Computed values

At the DFT-r2SCAN level, the (010) surface of Rb₂In₂As₂O (space group #12) (4.3 Å thick film) shows a surface energy of 0.5 J/m2.
At the HSE12s level, the (101) surface of tantalum copper germanide (Ta₅Cu₄Ge₄) (space group #87) (6.9 Å thick film) (remark: doubtful: it includes the strain energy of another functional's geometry) shows a surface energy of 2.4 J/m2.